(110)-cut slab of B1-MgO (Fm-3m) with 10 cationic layers and vacuum on both sides, 2×2 cell, with 3 H2O taken up on each face per 50 Å² cell by PBEsol on r²SCAN+rVV10 geometries (remark: not checked against measurements) => energy relative to the bulk rock salt (Fm-3m) phase and free H2O at 0 K 38.6 meV per cation